Simulation summary

[HSE06 on r2SCAN+rVV10 geometries] free-standing (010) slab of monoclinic (P21/c) Hf0.5Zr0.5O2 with 6 cation layers, interleaved Hf and Zr planes, top and bottom surfaces each with 1 HCl adsorbed per 27 Å² cell (remark: not checked against measurements): surface energy per unit area (mean of both faces, relative to the crystal and free HCl at 0 K) = 0.75 J m⁻², E_form from bulk monoclinic P21/c and free molecular HCl at 0 K = 206.9 meV per cation, average adsorption energy E_ads per HCl molecule, referenced to the clean slab (negative if favourable) = -1.005 eV
[LDA on r2SCAN+rVV10 geometries] a free-standing (112) film of 8 cation layers cut from tetragonal (P42/nmc) HfO2, indexed on a 3.6 × 3.6 × 5.2 Å cell, at -3% biaxial strain, bare (remark: not checked against measurements; it may have no barrier to the lower form; only metastable): surface energy per unit area (mean of both faces, relative to the equally strained crystal) = 1.85 J m⁻², ΔE vs. unstrained bulk m-phase (P21/c) = 643.1 meV per cation, absolute electrostatic potential energy difference between the vacuum regions on either side of the slab = 0.00 eV
[r2SCAN on r2SCAN+rVV10 geometries] free-standing (001) slab of polar orthorhombic (Pca21) ZrO2 with 4 cation layers, polar axis along c, 1×2 supercell, 1 O²⁻ transferred from the negative to the positive surface per 53 Å² (remark: not checked against measurements; it may have no barrier to the lower form; only metastable): surface energy per unit area (mean of both faces) = 1.87 J m⁻², energy with respect to the bulk monoclinic (P21/c) phase = 829.6 meV per cation, vacuum level step across the film (positive-polarization side minus negative-polarization side) = -0.87 eV
[LDA on r2SCAN+rVV10 geometries] unsupported 6-cation-layer slab model of the rutile (P42/mnm) TiO2 (100) surface, cell: 2×2, cell area: 54 Å², HF uptake: 3 per face per cell (remark: not checked against measurements): surface energy per unit area (mean of both faces, relative to the crystal and free HF at 0 K) = -0.38 J m⁻², average adsorption energy E_ads per HF molecule, referenced to the clean slab (negative if favourable) = -1.634 eV